Calculated properties

CeAu4ZnGa (space group I-4m2)
functional: GGA-PBEsol
remark: doubtful
density of electronic states g(E) within roughly 0.4 eV on either side of the Fermi level: 1.487 states/eV per atom

Ti-V-Ir compound TiV$_{2}$Ir (space group Ama2)
functional: r²SCAN
unit-cell edge length a: 4.819 Å
lattice constant b: 6.835 Å
c: 6.843 Å
calculated density: 10.08 g/cm^3
average nearest-neighbor distance ⟨d$_{NN}$⟩: 2.473 Å
minimum distance between any two atoms: 2.400 Å

As2 In6 N3 P1 (space group P31m), (10-10)-oriented surface, 5.8 Å film
functional: HSE06
EA: 4.4 eV

O4 Sb1 Sc1 (space group P2$_{1}$/c), neutral Sb monovacancy, 24-atom cell
functional: LAK
total magnetization of the cell: 5 Bohr magnetons
highest spin moment of any atom: 0.991 Bohr magnetons

MgLaInSiO6 (space group I-4)
functional: rMS-RPBEl
mean atomic volume: 11 A^3/atom

Mg2 S2 Se1 Zn1 (space group Cmc2$_{1}$), (100)-oriented surface, 6.0 Å film
functional: PET-MAD-S 1.6+D3(BJ) (machine-learned potential)
surface energy σ: 0.8 J m-2

As3 Sc5 Se3 (space group Pmm2)
functional: GGA-PBEsol
remark: doubtful
reciprocal of the direction-averaged inverse hole effective mass: 1.700 m_0

Ge1 Na1 O5 Sb1 (space group C2/c), Ga substitutional on Ge, 1 in 6
functional: TASK
total magnetization of the cell: 1.002 Bohr magnetons
highest spin moment of any atom: 0.222 Bohr magnetons

Mn3CuO4 (space group Fmmm)
functional: SevenNet-l3i5 (machine-learned potential)
θ$_{D}$ from the mean sound velocity: 277.7 K

ZnCd$_{3}$Ta$_{2}$N$_{6}$ (zinc cadmium tantalum nitride) (space group C2/m)
functional: r²SCAN
conduction-band effective mass: 0.67 m_0

BaSrO$_{2}$ (barium strontium oxide) (space group P-6m2), N substitutional on O, 1 in 18
functional: HSE06@PBE
computed largest spacing between adjacent energy levels near the Fermi level: 2.168 eV
computed highest occupied to lowest unoccupied eigenvalue gap: 2.168 eV
total magnetization of the cell: 1 Bohr magnetons
highest spin moment of any atom: 0.263 Bohr magnetons

Ta-Co-Al compound TaCo$_{4}$Al$_{3}$ (space group I4/mmm), (100)-oriented surface, 6.1 Å film
functional: PET-OMat-S (machine-learned potential)
surface energy σ: 2.0 J m-2

Sr$_{3}$TiFe$_{2}$O$_{9}$ (strontium titanium iron oxide) (space group P-3m1), neutral O monovacancy (next to 1 Fe and 1 Ti), 45-atom cell, from the pure elements
functional: r²SCAN
defect formation energy: 1.7 eV

Ge1 O4 Si3 Sr12 (space group Pm)
functional: MACE-MPA-0 (machine-learned potential)
compression modulus: 49 GPa

Mg-Pt-Zn-Ga compound MgPt$_{2}$Zn$_{2}$Ga$_{2}$ (space group R-3m), Al substitutional on Pt, 1 in 8
functional: HSE06
density of electronic states g(E) within roughly 0.4 eV on either side of the Fermi level: 0.246 states/eV per atom

Zr-Os-Ru compound Zr$_{8}$OsRu (space group P-1)
functional: HSE06
computed band gap: 0.0 eV

La$_{2}$Ni$_{3}$Si$_{2}$ (lanthanum nickel silicide) (space group C2/m), (110)-oriented surface, 10.4 Å film
functional: HISS+SOC
computed band gap: 0.0 eV

Cs$_{4}$CrTe$_{4}$ (cesium chromium telluride) (space group I-42m), (110)-oriented surface, 5.3 Å film
functional: r²SCAN
average nearest-neighbor distance ⟨d$_{NN}$⟩: 3.133 Å
vertical distance between the film's topmost and bottommost nuclei: 4.561 Å
minimum distance between any two atoms: 2.559 Å

Pt2NiCu3 (space group I41/amd), (001) surface, 5.5 Å film
functional: optPBE-vdW
remark: doubtful
net spin moment: 0.2 μB/atom

orthorhombic Cu$_{2}$GeSe$_{3}$, Si substitutional on Cu, 1 in 10
functional: LDA
remark: doubtful: the average over energy may be far from the value at the Fermi level itself, and can even change the other way
density of electronic states g(E) within roughly 0.4 eV on either side of the Fermi level: 0.209 states/eV per atom

Cu$_{2}$ZrF$_{8}$ (copper zirconium fluoride) (space group I422), (101)-oriented surface, 4.7 Å film
functional: GGA-PBEsol
net spin moment: 0.2 μB/atom

Sb3 Sc1 Se6 (space group P1), neutral Sc-on-Sb antisite defect (site 3 of 3), 30-atom cell
functional: HSE06+D3(BJ)
computed largest spacing between adjacent energy levels near the Fermi level: 0.928 eV
computed highest occupied to lowest unoccupied eigenvalue gap: 0.928 eV

HfTi4MoN6 (space group C2/m), (100) surface, 13.6 Å film
functional: r²SCAN+D3(BJ)-ATM
surface energy σ: 2.9 J m-2

Sr$_{3}$La$_{3}$ScSe$_{8}$ (strontium lanthanum scandium selenide) (space group R-3m), neutral La monovacancy, 30-atom cell, from the pure elements
functional: OFR2
remark: doubtful: it includes the strain energy of another functional's geometry
defect formation energy: 2.9 eV